formula; space group; method; result
monoclinic Ru2Sr2Ge2C; C2/m; r²SCAN; "elastic constant (C11) 167 GPa; elastic constant (C12) 43.1 GPa; elastic constant (C13) 21.0 GPa; elastic constant (C22) 154 GPa; elastic constant (C23) 47.0 GPa; elastic constant (C33) 93.6 GPa"
tetragonal AuAgZr4; P4/mmm; r²SCAN; "elastic constant (C11) 175 GPa; elastic constant (C12) 70.7 GPa; elastic constant (C13) 103 GPa; elastic constant (C33) 147 GPa; elastic constant (C44) 66.6 GPa; elastic constant (C66) 36.8 GPa"